Si(111), with one Cl on each top Si atom, surface Si atom (bonded to 3 Si, and to O of the adsorbate; 3.0 Å below the adsorbate-free surface's top heavy atom; one of 2 alike) beside reacted RuO4 (split into ClO2Ru (with Cl from the slab, on Si) and 2 × O (on Si)), coverage 0.87 per nm²; r2SCAN+rVV10 (remark: other products may be lower); shortest bond length Si-Si: 2.31 Å; longest bond length Si-Si: 2.32 Å; bond length Si-O (to the adsorbate): 1.64 Å